Calculated properties

NbMoWSe6 (space group Cm)
functional: HSE06+D3(BJ)
remark: doubtful: it includes the strain energy of another functional's geometry
energy of mixing from NbMo2Se6 and NbW2Se6 in the Cm structure: -0.824 meV/atom